RuRh3 in I4/mmm, (100) surface plane, 3.8 Å thick; r2SCAN+rVV10; workfunction: 5.1 eV
Ge2SeTe in Pmc21, sheet, 2 layers; LDA (remark: doubtful); ionization potential: 4.5 eV
lead dioxide in I4/m, (100) surface plane, 11.2 Å thick; vdW-DF; ionization potential: 7.2 eV
LaFeSi2 in Cmcm, (001) surface plane, 4.0 Å thick; HSE06; total magnetic moment per atom: 0.7 μ_B/atom
YCuIn5 in P4/mmm, neutral vacant yttrium site, 28-atom simulation cell, with respect to the elemental phases; r2SCAN+SOC (remark: doubtful); E_form: 2.1 eV
NbMoS3Se in P1, chlorine substitutional on selenium, sublattice concentration 1/6; rVV10; substitutional energy: -1.2 eV
Hf3Si, (111) film, about 7 Å thick; r²SCAN; workfunction: 4.1 eV
Cs4Mg2SnSi in Amm2; r²SCAN; calculated band-gap energy: 0.5 eV
Ag4Cu3 in C2/m; r2SCAN+D4; DOS within ~0.2 eV of E_F: 0.267 states/eV per atom
TaNb3B4 in Pm-3m; PET-OMat-S (machine-learned potential); transverse acoustic velocity v_T in polycrystalline form: 3.938 km/s; θ_D from the mean sound velocity: 564.3 K
Ti4SiC2S in P-6m2; PBEsol (remark: without LO-TO splitting); maximum zone-center phonon frequency (no LO-TO splitting): 637 cm-1
NaLiCuAs in Ama2; PET-MAD-S 1.6 (machine-learned potential); transverse acoustic velocity v_T in polycrystalline form: 2.131 km/s; θ_D from the mean sound velocity: 268.4 K
IrGe4 in P3121, Re substituting for Ir, 1 in 6; rev-vdW-DF2 (remark: doubtful: it includes the strain energy of another functional's geometry); substitutional energy: 1.6 eV
Sc4STe5 in C2/m, (010) surface, 7.8 Å film; MS-B86bl; E_vac − E_CBM: 4.3 eV
Fr2Se in Fm-3m; PET-MAD-S 1.6 (machine-learned potential); V/N: 50 Å³/atom
Pt3S2Se2Te2 in Cm, (010) surface plane, 5.8 Å thick; HSE06; DOS within ~0.2 eV of E_F: 0.221 states/eV per atom
thallium hexachloroplatinate in Fm-3m, tellurium substitutional on chlorine, sublattice concentration 1/24; r²SCAN; calculated largest gap near E_F: 0.388 eV; calculated HOMO-LUMO gap: 0.388 eV
Mo4CdGeC2 in Amm2; r2SCAN+rVV10; DOS within ~0.4 eV of E_F: 0.499 states/eV per atom
LaRu2Ge2 in I4/mmm, (100) surface plane, 8.5 Å thick; HSE06; calculated band-gap energy: 0.0 eV
RuIr5Ga4 in P4/mmm, (101) surface, 11.2 Å film; SevenNet-l3i5 (machine-learned potential); surface formation energy: 1.9 J m⁻²
Zn6STe5 in Pm, neutral zinc self-interstitial, simulation box of 24 atoms; PBEsol; calculated HOMO-LUMO gap: 0.000 eV
FeIr2Pd in R3m, (11-20) surface plane, 8.1 Å thick; HSE06; workfunction: 4.6 eV
SrZnGa2 in Cmcm, (001) surface plane, 10.1 Å thick; r²SCAN; DOS within ~0.2 eV of E_F: 0.641 states/eV per atom
Pt2SnBi in P-6m2, (11-20) surface plane, 8.5 Å thick; r²SCAN; nearest-neighbor distance averaged over all atoms: 2.697 Å; geometric slab thickness excluding atomic radii: 6.801 Å; shortest interatomic distance: 2.643 Å